Cu1 Sc2 Zn1 (110) (Fm-3m) by r²SCAN+rVV10 -> work function 3.83 eV
BN (boron nitride) (F-43m), temperature: 300, grain: 20 by DFT-r2SCAN -> lattice thermal conductivity in its best direction at 300 K by the Boltzmann equation in r2SCAN 849.81 W/(m K), mean lattice thermal conductivity with one isotope of each element at 300 K by the Boltzmann equation in r2SCAN 1879.86 W/(m K), share of the heat-carrying phonons' scattering that is by four-phonon collisions at 300 K by the Boltzmann equation in r2SCAN 0.6 %, free path beyond which half of the heat is carried at 300 K by the Boltzmann equation in r2SCAN 316.5 nm, lattice thermal conductivity along a at 300 K by the Boltzmann equation in r2SCAN 849.81 W/(m K), lattice thermal conductivity along b at 300 K by the Boltzmann equation in r2SCAN 849.81 W/(m K) [lab value: thermal conductivity = 6 W/(cm K) (cubic, polycrystal)]
Be1 S1 Se7 V4 (R3m) by DFT-HSE06 -> calculated least direct gap 1.07 eV
Al3 As1 Si1 Te7 Zn2 (Pm), gap: HSE06, wavelength: 193, thickness: 500 by r²SCAN with independent particles and HSE06's gap -> spread of the onset of absorption between polarisations 0.16 eV, absorption coefficient at 193 nm 156.66 per μm, limiting solar efficiency of a film 500 nm thick 15.0 %, electronic permittivity by independent particles 7.93